Compound & System & Theory & Nearest molecule-to-inhibitor H-H distance [Å] & Height of the precursor Ru atom above the topmost heavy atom of the undisturbed layer [Å] & net Bader charge on the adsorbed molecule [e] \\
\hline
bare ruthenium(0001) & bis(ethylcyclopentadienyl)ruthenium adsorbed on a full inhibitor layer of trimethylamine (bound by NMe3 → C3H8N* + ½ H2; 3.2 per nm²), less one molecule per cell,, 1.57 nm² of surface per supercell & r2SCAN+rVV10 & 2.04 & 2.7 & -0.06 \\